DFT results

## RuTi [Pm-3m, #221], O at a vacancy trap on the Ti sublattice, O coordination: 1 Ru + 4 Ti, one Ru relocated (Ru site → Ti site)
DFT-r2SCAN results
ħω_min of the three O normal modes (frozen host): 52 meV
ħω_2 of O in the frozen host (ω1 ≤ ω2 ≤ ω3): 58 meV
highest vibrational mode energy ħω of O (host atoms fixed): 66 meV

## V2N [P-31m, #162], O at a vacancy trap on the N sublattice, most stable of the nonequivalent N vacancy sites, O neighboring 6 V
DFT-r2SCAN results
ħω_min of the three O normal modes (frozen host): 62 meV
ħω_2 of O in the frozen host (ω1 ≤ ω2 ≤ ω3): 64 meV
highest vibrational mode energy ħω of O (host atoms fixed): 64 meV